Crystal	Space group	Theory	Result
Ag3Mg2(PO4)3	C2/c	r2SCAN	average QTAIM atomic volume of Ag 16.4 Å^3; average QTAIM atomic volume of Mg 4.6 Å^3; average QTAIM atomic volume of P 2.8 Å^3; average QTAIM atomic volume of O 13.4 Å^3
Zr9Ni2P4	P4/mbm	r2SCAN	average QTAIM atomic volume of Zr 16.8 Å^3; average QTAIM atomic volume of Ni 16.2 Å^3; average QTAIM atomic volume of P 21.1 Å^3
AlC₂SnZr₄	#187	r2SCAN	average QTAIM atomic volume of Zr 14.3 Å^3; average QTAIM atomic volume of Al 26.3 Å^3; average QTAIM atomic volume of Sn 28.6 Å^3; average QTAIM atomic volume of C 14.8 Å^3
sodium trichloride	#62	r2SCAN	average QTAIM atomic volume of Na 10.6 Å^3; average QTAIM atomic volume of Cl 28.3 Å^3
Ca3Nd2UN6	C2/m	r2SCAN	average QTAIM atomic volume of Ca 12.7 Å^3; average QTAIM atomic volume of Nd 17.3 Å^3; average QTAIM atomic volume of U 15.3 Å^3; average QTAIM atomic volume of N 16.8 Å^3
CH₆BeCl₃P	#7	r2SCAN+rVV10	average QTAIM atomic volume of Be 1.8 Å^3; average QTAIM atomic volume of C 13.1 Å^3; average QTAIM atomic volume of P 7.5 Å^3; average QTAIM atomic volume of H 7.5 Å^3; average QTAIM atomic volume of Cl 32.2 Å^3
BiHLaLi	#129	r2SCAN	average QTAIM atomic volume of Li 4.0 Å^3; average QTAIM atomic volume of La 23.1 Å^3; average QTAIM atomic volume of Bi 48.6 Å^3; average QTAIM atomic volume of H 8.7 Å^3
Ti5WIr4	P4/mmm	r2SCAN	average QTAIM atomic volume of Ti 9.0 Å^3; average QTAIM atomic volume of W 20.6 Å^3; average QTAIM atomic volume of Ir 21.2 Å^3
Cr₂P₂Sr	#139	r2SCAN	average QTAIM atomic volume of Sr 18.7 Å^3; average QTAIM atomic volume of Cr 12.3 Å^3; average QTAIM atomic volume of P 25.5 Å^3
Ag5SbS4	Immm	r2SCAN	average QTAIM atomic volume of Ag 20.6 Å^3; average QTAIM atomic volume of Sb 19.6 Å^3; average QTAIM atomic volume of S 21.9 Å^3
IrZn	#12	r2SCAN	average QTAIM atomic volume of Ir 17.3 Å^3; average QTAIM atomic volume of Zn 10.4 Å^3
C₂₁H₁₄IN	#2	r2SCAN+rVV10	average QTAIM atomic volume of C 10.8 Å^3; average QTAIM atomic volume of H 6.4 Å^3; average QTAIM atomic volume of N 22.2 Å^3; average QTAIM atomic volume of I 46.3 Å^3
plutonium trifluoride	#194	r2SCAN+U	average QTAIM atomic volume of Pu 16.6 Å^3; average QTAIM atomic volume of F 11.9 Å^3
As₅Zn₆	#167	r2SCAN	average QTAIM atomic volume of Zn 14.6 Å^3; average QTAIM atomic volume of As 24.7 Å^3
BaN₂V	#64	r2SCAN	average QTAIM atomic volume of Ba 24.7 Å^3; average QTAIM atomic volume of V 8.9 Å^3; average QTAIM atomic volume of N 16.3 Å^3
CHf₃NSn	#164	r2SCAN	average QTAIM atomic volume of Hf 13.1 Å^3; average QTAIM atomic volume of Sn 26.3 Å^3; average QTAIM atomic volume of C 13.6 Å^3; average QTAIM atomic volume of N 12.4 Å^3
Al₃Sr₂	#43	r2SCAN	average QTAIM atomic volume of Sr 21.9 Å^3; average QTAIM atomic volume of Al 32.0 Å^3
Rb2Pu2ZrTe6	C2/m	r2SCAN+rVV10	average QTAIM atomic volume of Rb 30.5 Å^3; average QTAIM atomic volume of Pu 23.3 Å^3; average QTAIM atomic volume of Zr 15.4 Å^3; average QTAIM atomic volume of Te 48.7 Å^3
bismuth manganite	#14	r2SCAN+U	average QTAIM atomic volume of Bi 17.6 Å^3; average QTAIM atomic volume of Mn 7.9 Å^3; average QTAIM atomic volume of O 12.1 Å^3
La6RuSn2	P-62m	r2SCAN	average QTAIM atomic volume of La 27.6 Å^3; average QTAIM atomic volume of Ru 33.8 Å^3; average QTAIM atomic volume of Sn 41.7 Å^3
Pd₃Y₄Zn	#25	r2SCAN	average QTAIM atomic volume of Y 16.9 Å^3; average QTAIM atomic volume of Pd 29.1 Å^3; average QTAIM atomic volume of Zn 26.2 Å^3
BaO₁₂Pb₃Ti₄	#25	r2SCAN	average QTAIM atomic volume of Ba 20.8 Å^3; average QTAIM atomic volume of Pb 19.6 Å^3; average QTAIM atomic volume of Ti 7.2 Å^3; average QTAIM atomic volume of O 12.7 Å^3
CoGe₂In₃Y₃	#189	r2SCAN	average QTAIM atomic volume of Y 16.6 Å^3; average QTAIM atomic volume of Co 18.1 Å^3; average QTAIM atomic volume of In 23.2 Å^3; average QTAIM atomic volume of Ge 28.0 Å^3
AlInO₄Zn	#63	r2SCAN	average QTAIM atomic volume of Zn 10.5 Å^3; average QTAIM atomic volume of In 11.3 Å^3; average QTAIM atomic volume of Al 3.6 Å^3; average QTAIM atomic volume of O 13.8 Å^3